First-principles data

crystal & space group & case & method & workfunction [eV] & expt. \\
\hline
(001) Sc$_{3}$CuS surface & Cmcm & a half-occupied layer of Sc termination above S & DFT-r2SCAN & 3.69 & - \\
(101) LaCu$_{2}$Si$_{2}$ surface & I4/mmm & Cu termination above Si & DFT-r2SCAN & 4.82 & - \\
(0001) LaAu$_{2}$ surface & P6/mmm & La termination above 2 Au & DFT-r2SCAN & 2.59 & - \\
(111) Mg$_{5}$In$_{3}$ surface & Fmmm & a half-occupied layer of In termination above Mg, In and Mg & DFT-r2SCAN & 3.88 & - \\
(201) La$_{6}$Ti$_{3}$O$_{5}$Se$_{9}$ surface & C2/m & a half-occupied layer of Se termination above Ti, 2 Se and TiSe & DFT-r2SCAN & 4.99 & - \\
(001) ZrCuGe$_{2}$ surface & P4/nmm & a half-occupied layer of Ge termination above Zr & DFT-r2SCAN & 4.88 & - \\
(10$\bar{1}$1) ScRu$_{2}$ surface & P6$_{3}$/mmc & ScRu termination above Sc & DFT-r2SCAN & 3.41 & - \\
(101) Pd$_{21}$Ge$_{8}$ surface & I4$_{1}$/a & Pd termination above Pd$_{3}$Ge & DFT-r2SCAN & 4.64 & - \\
(011) U$_{3}$Ni$_{4}$Si$_{4}$ surface & Immm & Ni termination above Si & DFT-r2SCAN & 4.16 & - \\
(101) ScTiCu$_{4}$Ga$_{2}$ surface & P4/mmm & Cu termination above ScTi & DFT-r2SCAN & 3.70 & - \\
(10$\bar{1}$1) AgSbTe$_{2}$ surface & R$\bar{3}$m & a half-occupied layer of Ag termination above Te & r2SCAN+rVV10 & 4.66 & - \\
(110) Cu$_{2}$ZnSnTeSe$_{3}$ surface & Cm & Cu termination above Se & r2SCAN+rVV10 & 5.29 & - \\
(11$\bar{2}$3) ScRh$_{3}$Si$_{7}$ surface & R$\bar{3}$c & Si termination above 2 Si & DFT-r2SCAN & 4.80 & - \\
(10$\bar{1}$0) Ni3Sn-type Mn$_{3}$Sn surface & - & MnSn termination above 2 Mn & DFT-r2SCAN & 4.41 & - \\
(110) CuAl2-type Ta$_{2}$Ni surface & I4/mcm & 2 Ta termination above Ta & DFT-r2SCAN & 3.86 & - \\
(011) TaSn$_{2}$ surface & Fddd & Sn termination above Ta & DFT-r2SCAN & 4.20 & - \\
(100) HfFeSi surface & Pnma & Fe termination above Si & DFT-r2SCAN & 4.41 & - \\
(100) Nb$_{4}$CrSi$_{3}$ surface & I4/mcm & Nb termination above Si & DFT-r2SCAN & 4.40 & - \\
(001) Sr$_{5}$Cd$_{2}$Sb$_{5}$F surface & Cmcm & a half-occupied layer of Sr termination above Sb & r2SCAN+rVV10 & 3.44 & - \\
(10$\bar{1}$0) Fe$_{5}$Si surface & P$\bar{3}$m1 & 2 Fe termination above FeSi & DFT-r2SCAN & 4.11 & - \\
LaNi4Rh & Cmmm & (110) surface, ending in half a plane of LaNi over Ni & DFT-r2SCAN & 2.77 & - \\
(111) CoNi$_{3}$Si$_{8}$ surface & Pm$\bar{3}$m & 4 Si termination above CoNi$_{3}$ & DFT-r2SCAN & 4.83 & - \\
(0001) Co$_{5}$Ni surface & P$\bar{6}$2m & Co$_{2}$Ni termination above 3 Co & DFT-r2SCAN & 4.90 & - \\
Ba2FeNi2N2 & Cmce & (001) surface, ending in half a plane of Fe over Ba & DFT-r2SCAN & 2.26 & - \\
(110) delta-Ti$_{3}$Hg surface & Pm$\bar{3}$m & a half-occupied layer of TiHg termination above 2 Ti & DFT-r2SCAN & 3.91 & - \\
(111) MoZn$_{6}$ surface & Fm$\bar{3}$m & MoZn$_{3}$ termination above 3 Zn & DFT-r2SCAN & 4.20 & - \\
(010) Ba$_{2}$YCu$_{3}$O$_{7}$ surface & Pmmm & Ba$_{2}$YO$_{3}$ termination above Cu$_{3}$O$_{4}$ & DFT-r2SCAN & 2.28 & Ba2YCu3O7 (Pmmm): work function 6.1 eV (approximate) \\
(10$\bar{1}$1) La$_{16}$Al$_{13}$ surface & P$\bar{6}$2m & LaAl termination above La & DFT-r2SCAN & 3.25 & - \\
(100) Y$_{6}$Si$_{2}$TeSe$_{3}$ surface & C2/m & Y termination above TeSe & r2SCAN+rVV10 & 2.75 & - \\
(101) AgIn$_{2}$AsSe$_{2}$ surface & I$\bar{4}$m2 & As termination above In & r2SCAN+rVV10 & 5.53 & - \\
Y2Mg & Cmcm & (010) surface, ending in Mg over Y & DFT-r2SCAN & 3.54 & - \\
(111) B2 HfRh surface & - & Rh termination above Hf & DFT-r2SCAN & 4.27 & - \\